MgHg2SeTe2 [P3m1] (+2.25% shear strain between [0001] and [11-20]) was studied in PBE, where its energy relative to the unstrained cell equals 0.607 meV/atom and its shear stress equals 0.256 GPa.

Within PET-MAD-S 1.6 (machine-learned potential), InGa4AlN6 [P3m1] (-3% uniaxial strain along [0001]) is found to have an energy relative to the unstrained cell of 11.03 meV/atom and a uniaxial stress, positive in tension of -9.794 GPa.

Within GFN1-xTB (tight binding), AlInPAs [R3m] (+1.6% biaxial strain in the (11-20) plane) is found to have an energy relative to the unstrained cell of 3.462 meV/atom and a mean in-plane stress, positive in tension of 1.560 GPa.

Within PET-OMAD-S (machine-learned potential), Ni3PtSi4 [Pm] (+2.4% uniaxial strain along [001]) is found to have an energy relative to the unstrained cell of 3.025 meV/atom and a uniaxial stress, positive in tension of 3.243 GPa.